| Compound | Space group | Case | Theory | Remark | Result |
|---|---|---|---|---|---|
| UNiSn5 | P4/mmm | - | DFT (PBEsol) | without LO-TO splitting | top optical phonon 162 cm-1 |
| MgSn2O3 | C2/m | -2% biaxial strain in the (001) plane | mBEEF | - | theoretical band gap 1.85 eV |